According to r2SCAN+rVV10, CmIn<sub>31</sub>As<sub>32</sub> in P-43m, no. 215 has a mass density of 5.68 g/cm³, an energy relative to the most stable decomposition products of 27 meV/atom and a cohesive energy of the solid of 3.25 eV per atom. At the r2SCAN+U, scaled to measurement level, MgZrF<sub>6</sub> in P2<sub>1</sub>/c, no. 14 shows a Mn²⁺ luminescence energy from r2SCAN+U of 2.11 eV. According to DFT-r2SCAN, BeZnSi2As4 in P-42c has a formation enthalpy of -0.27 eV per atom. At the r2SCAN+rVV10 level, AgTa<sub>3</sub>V<sub>2</sub>O<sub>13</sub> in C2, no. 5 (remark: with most of the surface rearranged) shows an average surface energy γ<sub>avg</sub> of the Wulff particle of 0.83 J m-2 and a Wulff area ratio A<sub>hkl</sub>/A<sub>total</sub> for the dominant form of 37 %. According to r2SCAN+U, MnGaSbO6 in P42nm (element: O) has a surface V_O formation energy of 0.05 eV. At the the study of a defect (r2SCAN+rVV10, against HSE06's band edges) level, Sb<sub>Te</sub> in LiMg<sub>2</sub>AlTe<sub>4</sub> in I-42m, no. 121 shows a defect formation energy at mid-gap under the most favorable growth conditions of 1.14 eV. At the DFT-r2SCAN level, Ti<sub>6</sub>Pt<sub>7</sub>Ge<sub>5</sub>Sb<sub>2</sub> in P1, no. 1 shows a mass density of 9.91 g/cm³, an energy relative to the most stable decomposition products of 95 meV/atom, a cohesive energy of the solid of 5.45 eV per atom and a total density of states (TDOS) at E<sub>F</sub> of 0.44 per eV per atom. At the DFT-r2SCAN level, CaPbCdHfO6 in R3 shows an elastic shear modulus of 51 GPa and a modulus of elasticity in tension of 135 GPa. At the DFT-r2SCAN level, interstitial He in ZrP in Fm-3m shows an E<sub>b</sub> of one added He atom of -3.05 eV, a relaxation volume of one He interstitial of 8.4 Å3 and a ΔM<sub>tot</sub> of the cell on adding one He atom of 0.00 μ_B. According to r2SCAN+rVV10, Tl<sub>4</sub>TiO<sub>4</sub> in I-4, no. 82 has a total magnetic moment per atom of 0.00 μB/atom. At the DFT-r2SCAN level, the (11-20) surface plane of Ca<sub>3</sub>Ir<sub>2</sub> in R-3, no. 148 shows an E<sub>vac</sub> − E<sub>F</sub> of 2.44 eV. According to r2SCAN+rVV10, CsK3Ba8O10 in P-3m1 has a mass density of 5.10 g/cm³, an energy relative to the most stable decomposition products of 28 meV/atom and a cohesive energy of the solid of 4.63 eV per atom. According to DFT-r2SCAN, RhIrCu2B2 in Cc has an elastic shear modulus of 69 GPa and a modulus of elasticity in tension of 186 GPa. At the DFT-r2SCAN level, ZrTa2SnC2 in P-3m1 shows a total magnetic moment per atom of 0.00 μB/atom. At the DFT-PBEsol level, InNbO<sub>3</sub> in P2/c, no. 13 shows a mass density of 5.18 g/cm³ and an energy relative to the most stable decomposition products of 104 meV/atom. At the DFT-r2SCAN level, Rb<sub>3</sub>Sc<sub>8</sub>S<sub>12</sub> in C2/m, no. 12 shows a total magnetic moment per atom of 0.00 μB/atom. At the DFT-r2SCAN level, HfSn<sub>3</sub>O<sub>8</sub> in Pmmm, no. 47 (gap: HSE06, wavelength: 589, thickness: 500) shows a calculated Kane energy at the minimum direct band gap of 0.00 eV. At the r2SCAN+rVV10 level, CaMgC<sub>3</sub> in P2<sub>1</sub>/m, no. 11 shows a total magnetic moment per atom of 0.00 μB/atom. According to band alignment in G0W0 (on r2SCAN's bands), the (1 1 0) surface plane of Sr<sub>4</sub>Sm<sub>4</sub>Ga<sub>3</sub>AlO<sub>16</sub> in Cm, no. 8 (remark: about 0.8 eV less on a face of like energy; 4f levels left out) has a quasiparticle ionisation energy (IE) from G_0W_0 of 7.69 eV, an electron affinity χ at the G_0W_0 level of 1.43 eV, a hole barrier height Φ<sub>h</sub> from CdTe (G0W0, most stable facet) of 1.40 eV and a minimum carrier injection barrier from CdTe in G0W0 of 1.40 eV. At the r2SCAN+rVV10 level, Mg<sub>9</sub>Zn<sub>2</sub>As<sub>4</sub>Te<sub>5</sub> in R-3m, no. 166 shows a mass density of 4.68 g/cm³, an energy relative to the most stable decomposition products of 16 meV/atom and a cohesive energy of the solid of 3.02 eV per atom. According to DFT-r2SCAN, SmCuPb in P6<sub>3</sub>mc, no. 186 (remark: 4f moments left out) has a total magnetic moment per atom of 0.00 μB/atom. According to DFT-r2SCAN, RhIr<sub>3</sub>Ge<sub>4</sub> in Pm, no. 6 has an elastic shear modulus of 66 GPa and a modulus of elasticity in tension of 175 GPa. According to DFT-r2SCAN, Hg<sub>2</sub>Te<sub>2</sub>O<sub>7</sub> in C2/c, no. 15 has a single-particle level of the hole polaron measured from the VBM of 0.89 eV and a hole self-trapping energy of 0.35 eV. According to DFT-r2SCAN, GdSnTaO<sub>6</sub> in P2<sub>1</sub>/c, no. 14 has a total magnetic moment per atom of 0.00 μB/atom.